| Formula | Case | Functional | Remark | Result |
|---|---|---|---|---|
| N vacancy near the interface of Si3N4 on the polar faces of Al0.25Ga0.75N | 5.3 Å into the amorphous Si3N4 from interface 2, the N face, (000-1), of Al0.25Ga0.75N against Si3N4, at a site bonded to 3 Si | TASK | one site in one model; a metastable level in HSE06; includes a wider rearrangement of the stack; the same calculation in HSE06 missed its lab check | E(+2/+1) − EV, with EV of Al0.25Ga0.75N 1.48 eV |
| an O vacancy near the interface of Al2O3 on Al0.25Ga0.75N(0001) | 3.6 Å into the amorphous Al2O3 from interface 1, the Ga face, (0001), of Al0.25Ga0.75N against Al2O3, at a site bonded to 3 Al | r2SCAN | one site in one model; includes a wider rearrangement of the stack; not converged with the cell's size; a lower structure may be missing; the same calculation in HSE06 missed its lab check | E(+2/0) − EV, with EV of Al0.25Ga0.75N 2.50 eV |